DFT results

At the DFT-r2SCAN level, MgPdCuAl (F-43m) shows a Pd-4d N(E_F) per eV per Pd atom of 0.18, a Cu-3d N(E_F) per eV per Cu atom of 0.078 and an Al-3p N(E_F) per eV per Al atom of 0.49.
According to DFT-r2SCAN, CrMnPtZn (F-43m) has an Im ε_inter at ħω = 3 eV of 11 and an Im ε_inter at ħω = 5 eV of 5.8.
At the DFT-HSE06 level, TaVO4 (Cmmm) shows a largest sphere-integrated V moment magnitude of 1.55 Bohr magnetons.
According to DFT-r2SCAN, K3Cu2InF9 (C2/m) has an enthalpy of formation of -2.53 eV per atom.
At the r2SCAN+U level, LaCoB3O7 (Cmme) shows a Néel temperature of 13 K, a T_MF of 18 K, a paramagnetic Curie temperature θ_p of -20 K, a magnon band width of 3.3 meV, a maximum spin-wave velocity of 2.3 km s⁻¹ and a min. magnon speed of 0.72 km s⁻¹.
At the DFT-r2SCAN level, Hf2Zr2Pd (C2/m) shows a Hf-5d N(E_F) per eV per Hf atom of 0.85, a Zr-4d N(E_F) per eV per Zr atom of 0.96 and a Pd-4d N(E_F) per eV per Pd atom of 0.22.
At the r2SCAN+rVV10 level, InRhBr6 (C2) shows an avg. Bader charge (In) of 1.50 e, an avg. Bader charge (Rh) of 0.73 e and an avg. Bader charge (Br) of -0.37 e.
According to r2SCAN+U+rVV10, NaFeCl3 (P21/m) has a volume per atom of 22.5 A^3/atom.
At the r2SCAN+rVV10 level, K2ZrSe2S (C2/c) shows a m_e* of 1.10 m_0.
According to DFT-r2SCAN, Sr2Pt4AlGe3 (P-4m2) (remark: metallic, and in good metals electrons carry most of the heat) has a ratio of bulk to shear moduli (K/G) of 3.92, a longitudinal sound velocity of 3.80 km s⁻¹, a transverse sound velocity of 1.66 km s⁻¹, an average elastic wave velocity v_m of 1.87 km s⁻¹, a Debye characteristic temperature of 207 K and a minimum lattice thermal conductivity of 0.55 W/m·K.
According to DFT-r2SCAN, ordered Mg0.25Zn0.75Ag (Pmm2) has a wavelength at the reflectance minimum of 470 nm and a reflectivity at the dip of 64 %.
According to DFT-r2SCAN, Y2Ni4CuGa3 (P-4m2) has an Im ε_inter at ħω = 3 eV of 9.0 and an Im ε_inter at ħω = 5 eV of 5.8.